A neutral O vacancy (V_{O}) in magnesium orthosilicate in No. 227 (periodic cell with 56 atoms) was studied in PBE, where its maximum host-atom displacement equals 0.082 angstrom.